Computed values

* cubic yttrium oxide, v_O-Al_Y, charge 0, on the Y site with 6 O at 2.25 to 2.33 Å, atom: Y with 5 O at 2.22 to 2.30 Å, 2.3 Å from the defect: r2SCAN ground-state partial charge on yttrium from Bader analysis 2.05 e, Δq_Bader(Y) relative to the pristine bulk -0.15 e
* TiSi2 (titanium disilicide) (No. 70), point defect Y_Ti: r2SCAN Bader charge on Y 1.36 e, magnetic moment on the Y atom 0 μB, relaxation volume 16.4 Å3, d_min(Y-Si) 2.68 Å, d_min(Y-Ti) 3.21 Å
* Y_i in a-SiOCN:H (11% H), q = +2, ensemble mean over amorphous models, lowest-energy site in each: r2SCAN (remark: the glass is a bond-switching model) Bader charge on the Y atom 1.91 e, total spin magnetic moment 1 μB